First-principles data

TM predicts that ordered Mg0.8Cd0.2Te in R3m has a hole effective mass mh* harmonically averaged over directions of 0.413 m_e.
PBEsol gives Nb3Ta2CN4 in P-6m2 a lowest ω_opt(Γ) (< 0 if imaginary) of 96.19 1/cm, a ρph(300 K) in the ab plane of 17.62 μΩ-cm, a c-axis electron-phonon resistivity at 300 K of 55.05 μΩ-cm, an electron-phonon coupling constant λ of 0.226 and an electron mean free path λ (300 K) of 9.406 nm.